Simulation summary

HSE06 predicts that rhombohedral Cd5Se3Te2 in R3m has a volume of 31.4 Å3/atom. optB88-vdW gives tetragonal Nb5Cr4Fe(101) surface in P4/mmm (6.0 Å film) a workfunction of 3.54 eV.